{"compound": "Ba2Ti3Ir4O18", "space_group": "P2_1/c, no. 14", "method": "r2SCAN shifted to the HSE06 gap", "refractive index n for 589 nm light polarised at 13° to the c axis": 2.40, "RI at 589 nm (along b)": 2.75, "refractive index for 589 nm light polarised at an angle of 34° to the a-axis": 5.69}